Formula  Space group  System  Functional  Remark  Result
low-cristobalite SiO2(101) (single-silanol coverage: 4.9 nm⁻²)  -  band of the Si-O stretch of O bonded to B and Si (mixed with the B-Cl stretch of Cl bonded to B; one mode per cell) at the reacting site after the step O-SiMe3* + BCl3 → O-BCl2* + SiMe3Cl (earlier: SiMe3(NMe2) binds at O-H and loses NMe2 as HNMe2), A_cell = 1.6 nm²  PBEsol  such values missed their lab check in r2SCAN+rVV10; the product may have lower forms  harmonic wavenumber 845 1/cm
zinc-blende InP  F-43m  Be on In's site next to Se on P's site, charge 0, C3v symmetry, local vibrational mode: the 2nd highest of 4  r²SCAN  may lie within the host's longitudinal optical band  harmonic wavenumber 354 1/cm; harmonic vibrational frequency (64-site supercell, single k-point) 355 1/cm
tetragonal rutile SnO2  -  N_O–F_O center, charge 0, C2v symmetry, local vibrational mode: the 2nd highest of 3  PBEsol at r2SCAN's lattice  its lab check passed, but had no case like this; may lie within the host's longitudinal optical band  harmonic wavenumber 770 1/cm
hexagonal GaN  -  P_N–P_N center, charge +2, Cs symmetry, local vibrational mode: the 3rd highest of 4, in a phonon gap  PBEsol at r2SCAN's lattice  its lab check passed, but had no case like this  harmonic wavenumber 432 1/cm